At the r2SCAN with HSE06 band edges level, the point defect Zr(Y) in orthorhombic Ba₂Y(CO₃)₂F₃ in Pbcn, No. 60 shows a transition level above valence band (+1/0) of 5.31 eV, a transition level below conduction band (+1/0) of 2.05 eV, a transition level above valence band (0/-1) of 5.87 eV, a transition level below conduction band (0/-1) of 1.49 eV, a transition level above valence band (-1/-3) of 6.19 eV and a transition level below conduction band (-1/-3) of 1.17 eV.